First-principles data

| crystal | space group | method | remark | formation energy [eV/atom] |
|---|---|---|---|---|
| Ag2Pd2Al3 | Imm2 | r2SCAN | - | -0.42 |
| HgB2C8As8 | P-3m1 | SG4 | doubtful: it includes the strain energy of another functional's geometry | 1.46 |
| VMo3 | Fm-3m | MS0 | - | -0.12 |
| Mg2CdO3 | P4/nmm | r2SCAN | - | -2.35 |